Calculated properties

Formula  Symmetry  System  Method  Remark  Result
monoclinic HfO$_2$  P2$_1$/c  Si incorporated on the Hf sublattice neighboring H in an interstitial position, total magnetization (μB): 0 for q = +1, 1 for q = 0  DD-r2SCAN  one charge is never the lowest (negative U)  transition level above valence band (+1/0) 4.95 eV; transition level below conduction band (+1/0) 1.63 eV
B- and P-doped silica glass with B:P:Si = 3:2:14 (simulated as Si$_{28}$B$_6$P$_4$O$_{75}$)  -  reaction P-O + H2S → P-SH + H-O of one molecule with one P-O bond, minimum encountered when sampling such bonds  rev-vdW-DF2 on r2SCAN+rVV10 geometries  the same calculation in r2SCAN+rVV10 missed its lab check on reaction energies; the glass is a bond-switching model  reaction energy (from the free gas and the empty glass, negative if favourable) -0.05 eV
MgZnO2 (Pmc21) with Cl on 3.12% of the O sites (1.3×10²¹ cm⁻³)  -  ordered alloy, periodic array of neutral dopants, site beside 2 Mg and 2 Zn, at the undoped r2SCAN lattice, site symmetry m, no spin-orbit coupling  TASK on r2SCAN geometries  not checked against measurements; another form is close in energy, and other methods may prefer it  Fermi level above the conduction band edge (undoped host with as many electrons in jellium) 1.032 eV
Te-doped diamond (Fd-3m) with [Te] = 2.8×10²¹ cm⁻³ (1.56 at.% on C sites)  -  neutral impurities periodically arranged on sites of 3m symmetry, undoped crystal's r2SCAN cell dimensions, no spin-orbit interaction  HSE06 on r2SCAN geometries  not checked against measurements; another form is close in energy, and other methods may prefer it  theoretical gap between the doped cell's filled and empty bands (at the sampled k-points) 0.763 eV
(101) surface of α-cristobalite SiO$_2$ with a single-silanol density of 4.9 nm⁻²  -  Cl atom (in C6H18ClInSbSi2; bonded to In; accepting an H bond from O) of the adsorbed product of the step O-InCl2* + Sb(SiMe3)3 → O-InCl(Sb(SiMe3)2)* + SiMe3Cl (earlier: InCl3 monomer binds at O-H and loses Cl as HCl), θ = 0.61 nm⁻²  r2SCAN+rVV10  the product may have lower forms  bond length Cl-In 2.39 Å; hydrogen-bond length from H to its acceptor (accepted from O) 2.19 Å; height above the adsorbate-free surface's top heavy atom 1.9 Å
Ge dangling bond, two Ge and one Si backbonds, near the SiO$_2$/Si$_{0.25}$Ge$_{0.75}$(001) interface with relaxed Si$_{0.25}$Ge$_{0.75}$  -  0.5 Å into the Si0.25Ge0.75 from interface 2, total charge 0, reaction: Ge• + H2O → Ge-OH + H  r2SCAN meta-GGA  one path at one site in one model; the released atom ends up bonded, not free; an end point may not be fully relaxed; more than one step, with one saddle converged; not checked against measurements  energy of the transition state relative to the neutral dangling bond alone and H2O in the gas 1.55 eV
first transition state of Al-O bond breaking in the aqueous etching of Al$_2$O$_3$ by HCl (modeled with the Al(OH)$_2$(H$_2$O)-OAl(OH)$_2$(H$_2$O) cluster)  -  3 further explicit waters, etchant at 1 mol/L, its parts already together, a path on which the metal first binds the new group; at this point: Al-Cl forms and H transfer  ωB97M-V/SMD//B3LYP-D4  -  Al-O Wiberg bond order (bond to the leaving group) 0.44; intrinsic atomic orbital charge on the central Al 1.42 e; intrinsic atomic orbital charge on the leaving O -0.89 e; Al-Cl Wiberg bond order (forming bond) 0.40
the gas-phase protolysis SiF4 + CH3SH → SiF3SCH3 + HF  -  -  r2SCAN-D4//ωB97X-D3(BJ)  -  reaction enthalpy at 298 K 89.9 kJ/mol
bulk Sc$_2$O$_3$ crystal  Ia-3  etch reaction 1/2 Sc2O3(s) + 3 CH3OH(g) → Sc(OCH3)3(g) + 1.5 H2O(g)  r2SCAN+rVV10  -  overall reaction energy per atom removed 2.77 eV
wurtzite AlN  -  Be incorporated on the Al sublattice neighboring C incorporated on the N sublattice, most stable configuration of each charge state  HSE06 hybrid DFT  the pair may not be bound; its two charges lie on unlike sites or axes; not checked against measurements  transition level above valence band (-1/-2) 2.88 eV; pressure coefficient of the transition level's height above the valence band (-1/-2) 3 meV/GPa; pressure coefficient of the transition level's depth below the conduction band (-1/-2) 41 meV/GPa
Fe-doped rocksalt GaN with 4.17% of the cation sites substituted  -  fully relaxed Ga$_{46}$Fe$_2$N$_{48}$ supercell, one special quasi-random structure  DFT-LDA  not checked against measurements  lattice constant a 4.184 Å
amorphous In-Ga mixed oxide with a molar In-to-Ga ratio of 1:5  -  O atom (neighbours Ga at 1.82 Å (which has 4 O), Ga at 1.92 Å (5 O), Ga at 2.02 Å (5 O)), defect-free quenched configuration #8, spectral broadening 1 eV, measured ZnO peak used as the energy calibration standard  r2SCAN with half a core hole  such values missed their lab check; a learned potential made the glass  onset of the O K-edge absorption (where the cross-section reaches 0.25 Mb) 532.67 eV; centroid of the O K-edge absorption (over 528 to 548 eV) 539.42 eV; peak energy of the O K-edge absorption (1st of 3 peaks) 534.3 eV; peak energy of the O K-edge absorption (2nd of 3 peaks) 539.7 eV; peak energy of the O K-edge absorption (3rd of 3 peaks) 546.0 eV